Computed values

cesium cerium bromide CsCe2Br6 (space group P-31m, no. 162) by r2SCAN+U => electron eff. mass (ab plane) 5.9 m₀